Calculated properties

B2GP-PLYP-D3(BJ)//ωB97X-D3(BJ) gives the gas-phase dissociation BEt2Cl → BEt2 + Cl (remark: not checked against measurements) an energy required to break the bond at T = 0 K of 5.29 eV. CCSD(T)//ωB97X-D3(BJ) predicts that PHCl → PH + Cl (gas phase) (remark: not checked against measurements) has an energy required to break the bond at T = 0 K of 3.22 eV.